Calculated properties

Within GGA-PBEsol, the (0001) surface plane of hcp Rh (d<sub>slab</sub> = 10.8 Å) is found to have a density of electronic states g(E) within roughly 0.2 eV on either side of the Fermi level of 1.672 states/eV per atom.
Within r2SCAN+D3(BJ), SnGeSeS<sub>3</sub> [#6] (remark: doubtful: it includes the strain energy of another functional's geometry) is found to have a formation enthalpy of -0.40 eV atom⁻¹.
Within r²SCAN, the point defect Nb<sub>Zr</sub> in BaSrZr<sub>2</sub>O<sub>6</sub> [#121] (site fraction 1/8) is found to have an energy of substitution of 2.94 eV.
Within GGA-PBE, a 2D sheet of PbO is found to have a CBM effective mass of 0.45 m_e.
The point defect O<sub>C</sub> in B1 ZrC (site fraction 1/16) was studied in LDA (remark: doubtful: it includes the strain energy of another functional's geometry), where its energy of substitution equals -5.15 eV.
Within RPBE, Ir2NiSi6 [C2/m] is found to have a density of electronic states g(E) within roughly 0.4 eV on either side of the Fermi level of 0.262 states/eV per atom.
Within LDA, the (100) surface plane of AgAl<sub>4</sub> [#12] (d<sub>slab</sub> = 12.3 Å) (remark: doubtful: it includes the strain energy of another functional's geometry) is found to have a γ<sub>surf</sub> of 1.22 J m-2.
Within PBEsol+D3(BJ), a sheet of In2Ga2Se3Te [Pm] (2 layers) (remark: doubtful) is found to have a CBM depth below vacuum of 4.12 eV.
Within r²SCAN, the point defect Al<sub>P</sub><sup>0</sup> in AlPS<sub>4</sub> [#82] (30-atom simulation cell) is found to have a net spin magnetisation per cell of 1.999 μ_B and a largest local magnetic moment (spin contribution) of 0.277 μ_B.
Within r2SCAN+D4, BiSbTe3 [R-3m] is found to have a formation enthalpy of -0.20 eV atom⁻¹.
Within GGA-PBEsol, the point defect Cu<sub>Ge</sub> in Ru<sub>2</sub>GeSi [#123] (site fraction 1/8) is found to have a density of electronic states g(E) within roughly 0.4 eV on either side of the Fermi level of 0.273 states/eV per atom.
Within GGA-PBE, Ga<sub>2</sub>CS [#160] is found to have a CBM effective mass of 0.32 m_e.